| Compound | Space group | System | Method | Remark | Result |
|---|---|---|---|---|---|
| AlGa3P3As | R3m, #160 | neutral P-on-As antisite defect (P_As), 32-site supercell, all Δμ = 0 relative to the elemental phases | revPBE | doubtful: it includes the strain energy of another functional's geometry | defect formation energy -0.4 eV |
| LiTa2S4 | - | neutral S vacancy (6-fold site) in a sheet, 28-atom cell | RPBE | - | electronic density of states near the Fermi level (within about 0.4 eV) 0.379 states/eV per atom |
| Sc2GaAlS6 | R3 | - | DFT (PBE) | - | mean atomic volume 20 Å³/atom |
| hafnium palladium silicide (HfPdSi) | Pnma, #62 | (001) face, 11.3 Å thick film | r2SCAN meta-GGA | - | E_vac − EF 3.9 eV |
| Ge2N2O(110) | Cmc21, #36 | 4.9 Å thick film | vdW-DF-cx | - | ionization potential 6.6 eV |
| Lu2TaNbO8 | I-4m2 | - | r2SCAN meta-GGA | - | calculated bandgap energy 4.7 eV |
| Pb2Si3C5 | C2, #5 | neutral Pb interstitial (Pb_i), 30-site supercell, all Δμ = 0 relative to the elemental phases | PET-MAD-S 1.6 (machine-learned potential) | - | defect formation energy 8.5 eV |
| ZrHfGe2O8 | I-4, #82 | - | r2SCAN meta-GGA | doubtful: it includes the strain energy of another functional's geometry | enthalpy of formation -2.9 eV atom⁻¹ |